DFT results

compound, symmetry, method, atomic volume [Å³ per atom]
ScTaO4, P21/c, GGA-PBEsol, 12